* Ca8IrGa2 (space group C2/m, no. 12), 193Ir Mössbauer spectroscopy: DFT (r2SCAN) δ(Ir) relative to metallic Ir 1.76 mm/s